First-principles data

r2SCAN predicts that Be-substituted GaAs (F-43m, 3.7% Be occupancy on the Ga site, 8.1×10²⁰ cm⁻³) (neutral dopants in a periodic supercell, undoped r2SCAN lattice parameters) has a mean linear lattice strain if the cell were freed of -0.347 % and a linear lattice strain per dopant density of -4.26 Å³.
rev-vdW-DF2 on r2SCAN+rVV10 geometries predicts that the reaction Si-OH + HF → Si-F + H2O of one molecule with one Si-OH bond in a-SiO2 (1 OH per 6 Si, Si36O75H6 supercell) (lowest obtained in a survey of bonds of the same type) (remark: the same calculation in r2SCAN+rVV10 missed its lab check on reaction energies; the glass is a bond-switching model) has a reaction energy (from the free gas and the empty glass, with the by-product removed to the gas, negative if favourable) of -0.34 eV.
ωB97M-V//r2SCAN+rVV10 predicts that CO2 on the Si(100)-(2×1):H surface, one H on every dimer atom (coverage 0.85 per nm², reacted: 1 of its O on 1 Si, its C on 1 Si, inserted into a surface bond, and in the surface 1 Si-Si bond opened) (remark: not checked against measurements; other products may be lower) has a reactive adsorption energy from the gas (negative if exothermic) of -0.40 eV.
HSE06 ΔSCF on r2SCAN+rVV10 geometries gives a Mo atom (in F5Mo; bonded to 5 F, and to 2 O of the surface) of the adsorbed product of the step MoF6 → MoF5* + F* on pristine (-111) facet of m-HfO2 (areal coverage of 0.76 per square nanometer) (remark: its lab check passed, but had no case like this; its calibration, in a metal, may not carry over; the product may have lower forms; less sure, as electrons probably drifted into a level that the hole pulls down; functionals disagree widely; less sure for a transition metal in a compound) a core-level Mo 3d5/2 binding energy (from the vacuum level of the adsorbate-free surface, calibrated to one measured line) of 240.22 eV.
RPBE on rescaled r2SCAN geometries predicts that the Mo_Cu–P_Cu defect pair in Cu (space group Fm-3m) (supercell size: 108 sites) (remark: the same calculation in r2SCAN missed its lab check on indium's pairs in Cu and Ag) has a binding energy (of the most stable configuration found, positive if they attract) of 0.466 eV.
r2SCAN predicts that an O atom (bonded to 2 In, 1 Ga and 1 Zn; 2.79 Å from the defect) at interstitial H (charge +1; as a hydroxyl; nearest metals Zn at 2.2 Å, Zn at 2.4 Å, Zn at 2.7 Å, In at 2.7 Å and In at 2.9 Å) in InGaZnO4 (amorphous) (remark: such values missed their lab check; a learned potential made the glass) has a quadrupole coupling C_Q of ¹⁷O of -3.52 MHz and a field-gradient asymmetry η of 0.83.
ωB97M-V//ωB97X-D3(BJ) predicts that the removal of one chlorine atom from an isolated MoF2Cl2 molecule to leave MoF2Cl (remark: not checked against measurements) has a bond dissociation energy at 0 K of 3.27 eV.
r2SCAN+rVV10 gives w-GaN with 12.5% Zr and 4.17% compensating vacancies on the cation sublattice (0 GPa, one Ga40Zr6N48 quasirandom supercell, spatially uniform +P to −P switching through P6_3/mmc) (remark: this method missed its lab check; real films switch at far lower fields) an intrinsic coercive field from the path's steepest slope (forward) of 27.9 MV/cm and an intrinsic coercive field from the path's steepest slope (backward) of 27.8 MV/cm.
LDA predicts that Fe-doped tetragonal (P42/nmc) HfO2 with Fe on 12.5% of cation sites and compensating vacancies on 3.12% of O sites (no applied stress, one SQS realization with cell contents Hf28Fe4O62) (remark: not checked against measurements; the tetragonal cell is distorted, and is tetragonal only on average) has a shortest edge of the pseudocubic cell of 4.994 Å, a middle edge of the pseudocubic cell of 5.029 Å and a longest edge of the pseudocubic cell of 5.063 Å.
LAK on r2SCAN geometries predicts that an O atom (bonded to 1 In and 3 Zn; 3.20 Å from the defect) at interstitial H (charge -1; as a hydroxyl; nearest metals Zn at 2.5 Å, Ga at 2.9 Å, In at 2.9 Å, Ga at 2.9 Å and In at 3.0 Å) in amorphous InGaZnO_x (In/Ga/Zn molar ratio 3/1/2) (remark: such values missed their lab check; a learned potential made the glass; it may ionize in a larger cell; metals trap two of the electrons, and in HSE06 such forms are almost never as stable as charge +1) has a quadrupole coupling C_Q of ¹⁷O of 2.79 MHz.
PBEsol gives aluminum–zirconium divacancy in ZrAl3 (space group Pm-3m) (remark: the same calculation in r2SCAN missed its lab check on diffusion in compounds) an effective formation energy (stoichiometric crystal at 300 °C) of 1.50 eV.
transition-state theory on optB88-vdW//r2SCAN+rVV10 predicts that bis(ethylbenzene)molybdenum adsorbed on clean TiN(100) surface (A = 1.16 nm² per cell) (remark: not checked against measurements; a structure isn't fully relaxed) has a Arrhenius activation energy of molecular desorption (250 °C) of 1.24 eV, a log10 of the rate constant of molecular desorption in s⁻¹ (150 °C) of 3.3, a log10 of the rate constant of molecular desorption in s⁻¹ (250 °C) of 6.1, a log10 of the rate constant of molecular desorption in s⁻¹ (350 °C) of 8.0 and a log10 of the rate constant of molecular desorption in s⁻¹ (450 °C) of 9.3.
PBEsol gives the clean RuAl(110) surface with an adsorbed Mo_6 cluster (unreacted on the surface) (remark: the same calculation in r2SCAN+rVV10 missed its lab check) an energy of the heaped or upright form less the flat-lying form of 0.65 eV.
PBE0-D3(BJ)//ωB97X-D3(BJ) predicts that the product complex (PC) for the abstraction MoBr4(g) + CH3(g) → MoBr3(g) + CH3Br(g) (2S + 1 = 4) (remark: not checked against measurements) has an enthalpy at 298 K relative to the separated reactants of -47.1 kJ/mol.
r2SCAN gives tin-doped, cation-deficient Zn0.67Mg0.33O, hexagonal BN-like polymorph with planarity enforced, 2.08% dopant and 2.08% compensating vacancies on cation sites (no applied stress, one SQS realization with cell contents Zn30Mg16SnO48) (remark: not checked against measurements) an energy relative to the wurtzite phase of 22.6 meV per formula unit.
r2SCAN+rVV10 on rescaled r2SCAN geometries gives one P atom captured by the Al monovacancy in ScAl3 (space group Pm-3m) (4 Sc and 8 Al around the P atom, energy to form the vacancy counted, P2 gas as the P source, removed Al placed in a pure Al reservoir) (remark: not checked against measurements) a solution energy (without zero-point energy) of -0.77 eV and a solution energy (with zero-point energy from r2SCAN) of -0.77 eV.